According to r2SCAN+rVV10, a free-standing rutile (P42/mnm) GeO₂(110) slab with 4 cation layers (2×1 surface unit cell, area 36 Å², H₂O adsorbed on both sides, 5 on each) (remark: not checked against measurements) has a surface stress component parallel to the 5.75 Å lattice vector (positive = tensile) of 0.81 N/m, a surface stress perpendicular to the 5.75 Å cell edge (tensile positive) of -1.09 N/m and an absolute value of the shear surface stress τxy with x parallel to the 5.75 Å lattice vector of 0.14 N/m.